hydroxylated ($\bar{1}$11) face of monoclinic-phase HfO$_2$ bearing 2.3 terminal and 2.3 bridging OH groups per square nanometer, surface O atom (bonded to 3 Hf, and to O of the adsorbate; 1.3 Å below the adsorbate-free surface's top heavy atom) beside adsorbed atomic O, coverage 0.76 per nm² / r²SCAN+rVV10 / smallest bond length d(O–Hf) 2.24 Å / largest bond length d(O–Hf) 2.27 Å / bond distance r(O–O) to the adsorbate 1.48 Å